Computed values

According to r2SCAN, recoil-free γ-ray resonance absorption by tin-119 in Li2AgSn in Fm-3m has an isomer shift against CaSnO3 or SnO2 (Sn) of 2.13 mm/s and a quadrupole splitting (Sn) of 0.00 mm/s.
According to r²SCAN+rVV10, recoil-free γ-ray resonance absorption by tin-119 in Sn2BiTe in I41/amd has an isomer shift against CaSnO3 or SnO2 (Sn) of 2.96 mm/s, a quadrupole splitting (Sn) of -0.97 mm/s, a field gradient Vzz (Sn) of 10.2 ×10²¹ V/m² and a field gradient's asymmetry (Sn) of 0.96.
According to r2SCAN, the 119Sn Mössbauer spectrum of PdSnSb in F-43m has an isomer shift against CaSnO3 or SnO2 (Sn) of 2.53 mm/s and a quadrupole splitting (Sn) of 0.00 mm/s.
According to r2SCAN, the 119Sn Mössbauer spectrum of CaIrInSn in Cmc21 has an isomer shift against CaSnO3 or SnO2 (Sn) of 1.72 mm/s, a quadrupole splitting (Sn) of -1.11 mm/s, a field gradient Vzz (Sn) of 13.4 ×10²¹ V/m² and a field gradient's asymmetry (Sn) of 0.10.